PtNb2 in #140, pressurized to 9 GPa by r2SCAN+SOC => near-Fermi-level density of states (DOS, window half-width ≈ 0.2 eV) 0.835 states/eV per atom
PdGaO2 in R-3m by r2SCAN => near-Fermi-level density of states (DOS, window half-width ≈ 0.2 eV) 0.113 states/eV per atom, ħω_p (directional average) 3.898 eV, free-carrier plasma energy in the ab plane 4.714 eV, intraband plasma frequency ωp (E ∥ c) 1.067 eV, orientationally averaged ρλ figure of merit 24.55 10⁻¹⁶ Ω m², ρλ figure of merit for basal-plane transport 16.79 10⁻¹⁶ Ω m²
Y2Si in #166 by HSE06 => near-Fermi-level density of states (DOS, window half-width ≈ 0.2 eV) 0.579 states/eV per atom, average electron speed at the Fermi level 3.385 10⁵ m/s
VWTe4 in #160, fixed WMoTe4 cell by LDA => near-Fermi-level density of states (DOS, window half-width ≈ 0.2 eV) 0.336 states/eV per atom, spin polarization near EF -2.02 %, largest atomic spin magnetic moment 1.006 Bohr magnetons